Calculated properties

HSE06 + SOC gives the Al$_{0.4375}$In$_{0.5625}$As/AlSb$_{0.4375}$As$_{0.5625}$ heterojunction, pseudomorphic on InP(001) a conduction band offset E$_{c}$(AlSb0.4375As0.5625) − E$_{c}$(Al0.4375In0.5625As) of 0.413 eV, a valence band offset E$_{v}$(Al0.4375In0.5625As) − E$_{v}$(AlSb0.4375As0.5625) of -0.153 eV, a calculated band gap of Al0.4375In0.5625As of 1.293 eV and a calculated band gap of AlSb0.4375As0.5625 of 1.553 eV.
a dielectric-dependent hybrid + SOC gives the Bi$_{0.5}$Y$_{0.5}$AlO$_{3}$/BiAlO$_{3}$ heterojunction, pseudomorphic on BiAlO$_{3}$(001) (remark: this method failed a lab check: barrier for electrons) a conduction band offset E$_{c}$(BiAlO3) − E$_{c}$(Bi0.5Y0.5AlO3) of -1.178 eV.
a dielectric-dependent hybrid + SOC gives Ba0.5Pb0.5SnO3/SrZrO3 on Ba0.5Pb0.5SnO3(001) (remark: this method failed a lab check: barrier for electrons) a conduction band offset E$_{c}$(SrZrO$_{3}$) − E$_{c}$(Ba$_{0.5}$Pb$_{0.5}$SnO$_{3}$) of 2.530 eV.
HSE06 + SOC gives In0.5Ga0.5P/Al0.125Ga0.875As on GaAs(001) a conduction band offset E$_{c}$(Al$_{0.125}$Ga$_{0.875}$As) − E$_{c}$(In$_{0.5}$Ga$_{0.5}$P) of -0.102 eV, a valence band offset E$_{v}$(In$_{0.5}$Ga$_{0.5}$P) − E$_{v}$(Al$_{0.125}$Ga$_{0.875}$As) of -0.399 eV, a calculated band gap of In$_{0.5}$Ga$_{0.5}$P of 1.940 eV and a calculated band gap of Al$_{0.125}$Ga$_{0.875}$As of 1.439 eV.
HSE06 + SOC gives the InAs/In$_{0.8125}$Al$_{0.125}$Ga$_{0.0625}$As$_{0.875}$Sb$_{0.125}$ heterojunction, pseudomorphic on InAs(001) a conduction band offset E$_{c}$(In$_{0.8125}$Al$_{0.125}$Ga$_{0.0625}$As$_{0.875}$Sb$_{0.125}$) − E$_{c}$(InAs) of 0.157 eV, a valence band offset E$_{v}$(InAs) − E$_{v}$(In$_{0.8125}$Al$_{0.125}$Ga$_{0.0625}$As$_{0.875}$Sb$_{0.125}$) of -0.086 eV, a calculated band gap of InAs of 0.300 eV and a calculated band gap of In$_{0.8125}$Al$_{0.125}$Ga$_{0.0625}$As$_{0.875}$Sb$_{0.125}$ of 0.370 eV.
HSE06 + SOC gives the InP/In$_{0.6875}$Al$_{0.3125}$As$_{0.1875}$P$_{0.8125}$ heterojunction, pseudomorphic on InP(001) a conduction band offset E$_{c}$(In$_{0.6875}$Al$_{0.3125}$As$_{0.1875}$P$_{0.8125}$) − E$_{c}$(InP) of 0.327 eV, a valence band offset E$_{v}$(InP) − E$_{v}$(In$_{0.6875}$Al$_{0.3125}$As$_{0.1875}$P$_{0.8125}$) of -0.014 eV, a calculated band gap of InP of 1.384 eV and a calculated band gap of In$_{0.6875}$Al$_{0.3125}$As$_{0.1875}$P$_{0.8125}$ of 1.697 eV.
HSE06 + SOC gives the Ga$_{0.125}$Al$_{0.875}$Sb/GaSb heterojunction, pseudomorphic on GaSb(110) a conduction band offset E$_{c}$(GaSb) − E$_{c}$(Ga0.125Al0.875Sb) of -0.418 eV, a valence band offset E$_{v}$(Ga0.125Al0.875Sb) − E$_{v}$(GaSb) of -0.365 eV, a calculated band gap of Ga0.125Al0.875Sb of 1.376 eV and a calculated band gap of GaSb of 0.593 eV.
HSE06 + SOC gives the In$_{0.4375}$Ga$_{0.5625}$As$_{0.6875}$Sb$_{0.3125}$/Al$_{0.4375}$Ga$_{0.5625}$As$_{0.0625}$Sb$_{0.9375}$ heterojunction, pseudomorphic on InAs(001) a conduction band offset E$_{c}$(Al$_{0.4375}$Ga$_{0.5625}$As$_{0.0625}$Sb$_{0.9375}$) − E$_{c}$(In$_{0.4375}$Ga$_{0.5625}$As$_{0.6875}$Sb$_{0.3125}$) of 0.972 eV, a valence band offset E$_{v}$(In$_{0.4375}$Ga$_{0.5625}$As$_{0.6875}$Sb$_{0.3125}$) − E$_{v}$(Al$_{0.4375}$Ga$_{0.5625}$As$_{0.0625}$Sb$_{0.9375}$) of -0.040 eV, a calculated band gap of In$_{0.4375}$Ga$_{0.5625}$As$_{0.6875}$Sb$_{0.3125}$ of 0.200 eV and a calculated band gap of Al$_{0.4375}$Ga$_{0.5625}$As$_{0.0625}$Sb$_{0.9375}$ of 1.132 eV.
HSE06 + SOC predicts that the Ga$_{0.5625}$In$_{0.4375}$P/AlP$_{0.8125}$As$_{0.1875}$ heterojunction, pseudomorphic on Al$_{0.125}$Ga$_{0.875}$As(001) has a conduction band offset E$_{c}$(AlP0.8125As0.1875) − E$_{c}$(Ga0.5625In0.4375P) of -0.445 eV, a valence band offset E$_{v}$(Ga0.5625In0.4375P) − E$_{v}$(AlP0.8125As0.1875) of 0.347 eV, a calculated band gap of Ga0.5625In0.4375P of 1.949 eV and a calculated band gap of AlP0.8125As0.1875 of 1.851 eV.
HSE06 + SOC gives InP/InAs0.6875P0.3125 on InP(001) a conduction band offset E$_{c}$(InAs$_{0.6875}$P$_{0.3125}$) − E$_{c}$(InP) of -0.324 eV, a valence band offset E$_{v}$(InP) − E$_{v}$(InAs$_{0.6875}$P$_{0.3125}$) of -0.429 eV, a calculated band gap of InP of 1.384 eV and a calculated band gap of InAs$_{0.6875}$P$_{0.3125}$ of 0.631 eV.
a dielectric-dependent hybrid + SOC gives LaInO3/SrZr0.75Ti0.25O3 on LaInO3(001) (remark: this method failed a lab check: barrier for electrons) a conduction band offset E$_{c}$(SrZr$_{0.75}$Ti$_{0.25}$O$_{3}$) − E$_{c}$(LaInO$_{3}$) of -0.557 eV.
a dielectric-dependent hybrid + SOC predicts that the CaHf$_{0.5}$Zr$_{0.5}$O$_{3}$/PbSnO$_{3}$ heterojunction, pseudomorphic on PbSnO$_{3}$(001) (remark: this method failed a lab check: barrier for electrons) has a conduction band offset E$_{c}$(PbSnO3) − E$_{c}$(CaHf0.5Zr0.5O3) of -2.298 eV.
HSE06 + SOC predicts that the Ge/Ge$_{0.5}$Si$_{0.5}$ heterojunction, pseudomorphic on Ge(110) has a conduction band offset E$_{c}$(Ge0.5Si0.5) − E$_{c}$(Ge) of -0.137 eV, a valence band offset E$_{v}$(Ge) − E$_{v}$(Ge0.5Si0.5) of 0.314 eV, a calculated band gap of Ge of 0.716 eV and a calculated band gap of Ge0.5Si0.5 of 0.893 eV.
HSE06 + SOC predicts that ZnS0.375Se0.625/Zn0.75Mg0.25Se on Zn0.1875Mg0.8125S(001) has a conduction band offset E$_{c}$(Zn$_{0.75}$Mg$_{0.25}$Se) − E$_{c}$(ZnS$_{0.375}$Se$_{0.625}$) of -0.010 eV, a valence band offset E$_{v}$(ZnS$_{0.375}$Se$_{0.625}$) − E$_{v}$(Zn$_{0.75}$Mg$_{0.25}$Se) of -0.016 eV, a calculated band gap of ZnS$_{0.375}$Se$_{0.625}$ of 2.570 eV and a calculated band gap of Zn$_{0.75}$Mg$_{0.25}$Se of 2.544 eV.
a dielectric-dependent hybrid + SOC predicts that the La$_{0.5}$Y$_{0.5}$Al$_{0.5}$Ga$_{0.5}$O$_{3}$/NaTaO$_{3}$ heterojunction, pseudomorphic on NaTaO$_{3}$(001) (remark: this method failed a lab check: barrier for electrons) has a conduction band offset E$_{c}$(NaTaO$_{3}$) − E$_{c}$(La$_{0.5}$Y$_{0.5}$Al$_{0.5}$Ga$_{0.5}$O$_{3}$) of -2.632 eV.
a dielectric-dependent hybrid + SOC gives the PbHfO$_{3}$/Sr$_{0.5}$Pb$_{0.5}$Hf$_{0.5}$Sn$_{0.5}$O$_{3}$ heterojunction, pseudomorphic on PbHfO$_{3}$(001) (remark: this method failed a lab check: barrier for electrons) a conduction band offset E$_{c}$(Sr$_{0.5}$Pb$_{0.5}$Hf$_{0.5}$Sn$_{0.5}$O$_{3}$) − E$_{c}$(PbHfO$_{3}$) of 0.930 eV.